[r2SCAN+rVV10] Ac2Ba2S5 in Cmce: electric field gradient Vzz at Ba = -11.3 ×10²¹ V/m², asymmetry parameter of the electric field gradient at Ba = 0.92, absolute value of the nuclear quadrupole coupling constant of barium = 64.5 MHz, Ba NQR frequency ν_NQR (highest line) = 36.5 MHz, electric field gradient Vzz at Ac = 8.27 ×10²¹ V/m², asymmetry parameter of the electric field gradient at Ac = 0.66
[r2SCAN+rVV10] CaBaTe2 in P63/mmc: electric field gradient Vzz at Ba = -6.79 ×10²¹ V/m², asymmetry parameter of the electric field gradient at Ba = 0.00, absolute value of the nuclear quadrupole coupling constant of barium = 38.7 MHz, Ba NQR frequency ν_NQR (highest line) = 19.4 MHz, electric field gradient Vzz at Ca = 0.26 ×10²¹ V/m², asymmetry parameter of the electric field gradient at Ca = 0.00
[DFT-r2SCAN] AlIn3N4 in Cm: electric field gradient Vzz at Al = -1.00 ×10²¹ V/m², asymmetry parameter of the electric field gradient at Al = 0.56, absolute value of the nuclear quadrupole coupling constant of aluminum = 3.55 MHz, Al NQR frequency ν_NQR (highest line) = 1.01 MHz
[DFT-r2SCAN] Cu3Pt3Pd2 in C2/m: electric field gradient Vzz at Pd = 1.37 ×10²¹ V/m², asymmetry parameter of the electric field gradient at Pd = 0.81, absolute value of the nuclear quadrupole coupling constant of palladium = 21.8 MHz, Pd NQR frequency ν_NQR (highest line) = 5.95 MHz
[DFT-r2SCAN] AgPt2Zr in P4/mmm: electric field gradient Vzz at Zr = 5.12 ×10²¹ V/m², asymmetry parameter of the electric field gradient at Zr = 0.00, absolute value of the nuclear quadrupole coupling constant of zirconium = 21.8 MHz, Zr NQR frequency ν_NQR (highest line) = 6.54 MHz, electric field gradient Vzz at Ag = 10.4 ×10²¹ V/m², asymmetry parameter of the electric field gradient at Ag = 0.00
[DFT-r2SCAN] Sc6Te3Se2S in C2/m: electric field gradient Vzz at Se = -3.43 ×10²¹ V/m², asymmetry parameter of the electric field gradient at Se = 0.06, electric field gradient Vzz at S = -0.50 ×10²¹ V/m², asymmetry parameter of the electric field gradient at S = 0.43, absolute value of the nuclear quadrupole coupling constant of sulfur = 0.832 MHz, S NQR frequency ν_NQR (highest line) = 0.429 MHz
[r2SCAN+rVV10] BaAu2SnSe3S in P1: electric field gradient Vzz at Ba = -5.52 ×10²¹ V/m², asymmetry parameter of the electric field gradient at Ba = 0.80, absolute value of the nuclear quadrupole coupling constant of barium = 31.5 MHz, Ba NQR frequency ν_NQR (highest line) = 17.4 MHz, electric field gradient Vzz at Sn = 1.78 ×10²¹ V/m², asymmetry parameter of the electric field gradient at Sn = 0.78
[DFT-r2SCAN] SrRh2Si2 in I4/mmm: electric field gradient Vzz at Si = 2.18 ×10²¹ V/m², asymmetry parameter of the electric field gradient at Si = 0.00